At the HSE level, ordered Sc<sub>0.25</sub>Ga<sub>0.5</sub>Al<sub>0.25</sub>N (space group No. 8) (remark: doubtful: it includes the strain energy of another functional's geometry) shows a ΔH<sub>mix</sub> relative to Sc<sub>3</sub>AlN<sub>4</sub> (C2/m) and Ga<sub>3</sub>AlN<sub>4</sub> (C2/m) of 5.192 meV/atom.